Simulation summary

Formula; Symmetry; Method; Remark; Formation energy [eV/atom]
Ba2ReH7; Cm; DFT-r2SCAN; -; -0.51
CdCu; P-6m2; DFT-PBEsol; -; 0.13
ordered SnSe0.75Te0.25; R-3m; r²SCAN+rVV10; -; -0.39
CaPtNiGa2; I-4m2; SevenNet-l3i5 (machine-learned potential); doubtful: it relaxed to a cell whose proportions differ from the given one's by over 8%; -0.61